At the DFT (r2SCAN) level, thallium tantalum vanadium oxide (TlTaV2O8) (space group #62) shows an energy above hull (E_hull) of 0.0 meV atom⁻¹, an E_coh of 6.06 eV/atom, a theoretical density of 5.41 g/cm^3 and a formation energy E_f calculated with spin–orbit coupling (SOC) of -2.529 eV/atom.